Crystal & Space group & System & Theory & Remark & Result \\
\hline
ordered PtS$_{1.75}$Te$_{0.25}$ & R3m & - & HSE06 & - & conduction-band effective mass 0.36 m_e \\
In$_{8}$SnPb & C2/m & -1.6% biaxial strain in the (010) plane & PBEsol & doubtful: the k-mesh, or the interpolation on it, may be too coarse & E$_{strain}$ 2.310 meV/atom \\
HfMoSi & Fmmm & - & r²SCAN & - & density 10.39 g/cm³; average nearest-neighbor distance 2.612 Å; unit cell dimension a 5.105 Å; b-axis lattice constant 8.438 Å; unit-cell edge length c 8.979 Å; ⟨d⟩ from the Hf site to its 15 NNs 3.025 Å \\
MgGa$_{2}$SnAs$_{4}$ & I$\bar{4}$2m & - & PET-MAD-S 1.6 (machine-learned potential) & - & bulk elastic modulus 57 GPa \\
ordered Hf$_{0.8}$Ti$_{0.2}$S$_{1.2}$Se$_{0.8}$ & P3m1 & +0.5% uniaxial strain along [1-100] & rVV10 & without LO-TO splitting & highest-frequency Γ mode without LO–TO splitting 315 cm^-1 \\
TiHf3 & P4/mmm & - & WC & - & mean density of states in a window of roughly ±0.2 eV centred on E$_{F}$ 1.700 states/eV per atom; Fermi-surface average of v$_{F}$ 3.094 10⁵ m/s \\
HfTi$_{2}$Fe$_{3}$Al$_{6}$ & Imm2 & - & rev-vdW-DF2 & doubtful & directionally averaged hole effective mass (harmonic mean) 0.814 m_e \\
GaZn$_{2}$Ge & R3m & on the lattice of GaAl2Ge & LDA (VWN) & - & mean density of states in a window of roughly ±0.2 eV centred on E$_{F}$ 0.407 states/eV per atom; Fermi-surface average of v$_{F}$ 10.53 10⁵ m/s \\
NiPSe3 & C2/m & +1.2% biaxial strain in the (001) plane & LDA & not the ground state & mean density of states in a window of roughly ±0.2 eV centred on E$_{F}$ 0.753 states/eV per atom; spin polarization near the Fermi level -0.87 %; largest local spin magnetic moment μ$_{spin}$ 0.500 μ_B \\
Ti$_{4}$TaCo$_{3}$ & P4/mmm & - & PBEsol & - & stiffness matrix element C33 232.6 GPa; stiffness matrix element C44 68.56 GPa; ν (Hill average) 0.361; longitudinal wave speed c$_{L}$ in a polycrystal 5.600 km/s; transverse wave speed c$_{T}$ in a polycrystalline solid 2.614 km/s; Debye temperature Θ$_{D}$ from the average sound velocity 366.1 K \\
SrZnPt$_{2}$Sn & I$\bar{4}$m2 & - & SCAN & - & mean density of states in a window of roughly ±0.2 eV centred on E$_{F}$ 0.433 states/eV per atom \\
ordered In$_{0.4}$Ga$_{0.2}$Al$_{0.4}$As & Imm2 & - & PBEsol & without LO-TO splitting & highest-frequency Γ mode without LO–TO splitting 365 cm^-1 \\
ordered Cs$_{2}$HgP$_{0.5}$As$_{0.5}$ & P$\bar{6}$m2 & - & r²SCAN & - & density 5.441 g/cm³; average nearest-neighbor distance 3.428 Å; unit cell dimension a 5.474 Å; unit-cell edge length c 12.21 Å; ⟨d⟩ from the Hg site to its 3 NNs 3.161 Å \\
Nb2Pd3Pt3 & C222 & - & RPA@r2SCAN & - & heat of formation -0.62 eV per atom \\
NaRuPb$_{2}$O$_{6}$ & R3 & - & PBEsol & - & stiffness matrix element C13 49.42 GPa; stiffness matrix element C33 66.62 GPa; stiffness matrix element C44 32.73 GPa; largest local spin magnetic moment μ$_{spin}$ 0.722 μ_B; ν (Hill average) 0.308; longitudinal wave speed c$_{L}$ in a polycrystal 3.790 km/s \\
In$_{6}$LuScO$_{2}$ & Fm$\bar{3}$m & on the lattice of Y6LuScO2 & HSEsol & - & theoretical band-gap energy 0.00 eV \\